{"formula": "AsBa4Se3", "sg": "Pm-3m", "xc": "WC", "volume [Å³ per atom]": 35.4}
{"formula": "AlMo4Ti5", "sg": "P4/mmm", "xc": "r²SCAN", "electronic DOS in a window of about ±0.2 eV centered on the Fermi energy [states/eV per atom]": 1.297}
{"formula": "AgTa5", "sg": "C2/m", "xc": "PET-OMAD-S (machine-learned potential)", "lowest Γ-point phonon frequency excluding acoustic modes (imaginary reported as negative) [cm⁻¹]": 78.84}
{"formula": "Zr2InTe4", "sg": "P2/m", "xc": "r²SCAN", "bulk modulus B0 [GPa]": 26}
{"formula": "Ag2CdZrSSe3", "sg": "Amm2", "xc": "MACE-MPA-0 (machine-learned potential)", "shear modulus (VRH average) [GPa]": 6.78, "Young's modulus E in the Hill approximation [GPa]": 18.75, "VRH Poisson's ratio": 0.383, "aggregate compressional wave velocity VP [km s⁻¹]": 2.687, "S-wave velocity of the polycrystalline material [km s⁻¹]": 1.171, "θD from elastic constants [K]": 128.3}
{"formula": "Na4SrCS", "sg": "P-6m2", "xc": "r²SCAN", "cell parameter a [Å]": 4.736, "c lattice constant [Å]": 8.421, "crystallographic density Dx [g/cm3]": 2.270, "⟨dNN⟩ [Å]": 2.704}
{"formula": "Sr2CrTaO6", "sg": "I4/m", "xc": "GW (G₀W₀@r²SCAN)", "remark": "not the ground state", "median energy of optical transitions [eV]": 9.031}
{"formula": "Hf2S6Se4Sn3", "sg": "P3m1", "case": "P = 3 GPa", "xc": "rev-vdW-DF2", "mh* (harmonic average over directions) [m0]": 0.485}
{"formula": "CdMg2O4Zn", "sg": "Cmmm", "xc": "DFT-LDA", "volume [Å³ per atom]": 10.2}
{"formula": "In4MgSe8Zn", "sg": "R3m", "xc": "HSE", "calculated Eg (direct) [eV]": 0.738}
{"formula": "SeSnTe", "case": "nanosheet, biaxially strained in plane by +2%", "xc": "SCAN", "conduction band minimum below the vacuum level [eV]": 5.69}
{"formula": "HfNi7", "sg": "P-6m2", "xc": "MACE-MPA-0 (machine-learned potential)", "remark": "without LO-TO splitting", "highest phonon wavenumber at q = 0 (without LO–TO splitting) [cm⁻¹]": 249}
{"formula": "Ag4Al3", "sg": "I4mm", "case": "+2.4% biaxial strain parallel to (001)", "xc": "r²SCAN", "remark": "doubtful", "strain energy per atom [meV/atom]": 4.394}
{"formula": "Ba2Sr2Se3Te", "sg": "Pmmm", "case": "-2% biaxial strain in the (001) plane", "xc": "r²SCAN", "mh* (harmonic average over directions) [m0]": 0.460, "strain energy per atom [meV/atom]": 7.339, "avg. in-plane stress (+ = tension) [GPa]": -1.643}
{"formula": "Na6CrFeSi2C2O14", "sg": "Pm", "case": "+2.25% shear strain between [010] and [100]", "xc": "HSE", "remark": "not the ground state", "magnetic moment [Bohr magnetons per atom]": 0.31}
{"formula": "F6MoRa", "sg": "R-3m", "case": "+1% biaxial strain parallel to (11-20)", "xc": "GGA-PBEsol", "largest on-site spin moment [μB]": 1.676, "strain energy per atom [meV/atom]": 0.412, "avg. in-plane stress (+ = tension) [GPa]": 0.664}
{"formula": "Mo3NiW2", "sg": "Cm", "xc": "HISS", "electronic DOS in a window of about ±0.2 eV centered on the Fermi energy [states/eV per atom]": 0.498}
{"formula": "Fe2MgO9Sr3", "sg": "P-3m1", "case": "in the unit cell of Ba3MgFe2O9", "xc": "PBEsol+DMFT", "largest local d moment surviving at long times in the paramagnet [μB]": 2.949, "largest instantaneous d-electron local moment [μB]": 3.207}
{"formula": "BrF2Rb", "sg": "R-3m", "xc": "GGA-PBEsol", "remark": "without LO-TO splitting", "highest phonon wavenumber at q = 0 (without LO–TO splitting) [cm⁻¹]": 460}
{"formula": "Lu2OSn", "sg": "P4/nmm", "case": "uniaxial ε_[110] = +4.5%, ε⊥ = 0", "xc": "r²SCAN", "electronic DOS in a window of about ±0.2 eV centered on the Fermi energy [states/eV per atom]": 0.118, "strain energy per atom [meV/atom]": 24.35, "longitudinal stress in uniaxial tension (+) or compression (−) [GPa]": 8.417}
{"formula": "HfPt3Se10Sn", "sg": "P3m1", "xc": "r²SCAN+rVV10", "volume [Å³ per atom]": 22.9}
{"formula": "FeGe4La2Pd", "sg": "Amm2", "case": "antiferromagnetic order between adjacent (100) planes", "xc": "SOGGA", "electronic DOS in a window of about ±0.4 eV centered on the Fermi energy [states/eV per atom]": 0.678, "largest on-site spin moment [μB]": 1.718}
{"formula": "Ag2AsS4Sc", "sg": "P2/m", "xc": "DFT-LDA", "remark": "doubtful: it includes the strain energy of another functional's geometry", "formation energy per atom [eV per atom]": -0.70}
{"formula": "Al5Co2Ta", "sg": "I4/mmm", "xc": "EAM (force field)", "remark": "doubtful: it relaxed to a cell whose proportions differ from the given one's by over 8%", "bulk modulus B0 [GPa]": 122}
{"formula": "HfN8Si5", "sg": "I-4", "xc": "GGA-PBEsol", "static dielectric constant κ": 14.3}
{"formula": "AlB2N2P", "sg": "Imm2", "xc": "r²SCAN", "volume [Å³ per atom]": 9.0}
{"formula": "Ti3Co3RhAl", "sg": "C2221", "xc": "GGA-PBEsol", "calculated band-gap energy [eV]": 0.00}
{"formula": "delafossite ScCuO2", "sg": "R-3m", "xc": "HSE03", "CBM effective mass [m0]": 0.69}
{"formula": "SrPtF6", "sg": "Fm-3m", "case": "+3% biaxial strain in the (001) plane", "xc": "GLLB-SC", "calculated band-gap energy [eV]": 4.52}
{"formula": "HfNO2Sc", "sg": "I212121", "case": "+1% biaxial strain parallel to (001)", "xc": "GGA-PBEsol", "calculated band-gap energy [eV]": 2.15}
{"formula": "Be3S6SeZn4", "sg": "R3m", "case": "in the unit cell of Cd4Be3S6Se", "xc": "r²SCAN", "calculated Eg (direct) [eV]": 2.485}
{"formula": "Ba3C3N3Rh", "sg": "P63/m", "case": "P = 2 GPa", "xc": "HSE", "calculated Eg (direct) [eV]": 1.661}